Calculated properties

crystal; symmetry; theory; result
Ga4Si; C2/m; r2SCAN; volume 19.7 Å³ per atom
MoAuGeP3; R3m; r2SCAN+rVV10; "density 6.79 g/cm³; energy above competing phases 145 meV/atom; cohesive energy 4.31 eV/atom"